Simulation summary

molybdenum hemicarbide (Mo2C) in Pbcn, O bound to the C vacancy, O next to 6 Mo; r2SCAN; shortest O-Mo distance: 2.14 Å; distance of O from the nearest ideal C site (a vacated one): 0.02 Å